According to r²SCAN, the (10-12) HgAsO<sub>3</sub> surface (No. 162) has an E<sub>surf</sub> of 0.51 J/m^2.